[r2SCAN+U] Mn2O6V (P4_2/mnm, tetragonal): magnetic moment on the manganese atom = 2.72 μB, magnetic moment on the vanadium atom = 0.79 μB
[DFT (r2SCAN)] AmP7 (P2_1/c, monoclinic): heat of formation = -0.40 eV per atom
[DFT (r2SCAN)] Sc3PdSi2 (Pnma): maximum ρλ over the transport axes = 57.6 ×10⁻¹⁶ Ω m², current spin polarization = -17 %
[r2SCAN+rVV10] Cs4MnSe4 (Ccce): magnetization = 0.098 T, DOS spin polarization at EF = 100 %
[r2SCAN+rVV10] C18H8N4O2 (C2/m, monoclinic): N 2p PDOS per atom integrated over occupied states = 3.5, centre of gravity of the occupied N 2p states with respect to the top of the valence band = -3.68 eV
[r2SCAN+rVV10 shifted to the HSE06 gap] BaSeS (Cccm): η_max of an ideal 0.5 μm thick solar cell (direct transitions only) = 15.7 %
[DFT (r2SCAN)] Ca2MgSn5 (Pbam, orthorhombic): maximum ρλ over the transport axes = 20.0 ×10⁻¹⁶ Ω m²
[DFT (r2SCAN)] CaLa3Sn12 (P4/mmm, tetragonal): absorption cross section per unit volume of a small sphere in water from 400 to 700 nm = 13 μm²/μm³, absorption cross section per unit volume of a small sphere in water from 700 to 1350 nm = 2.4 μm²/μm³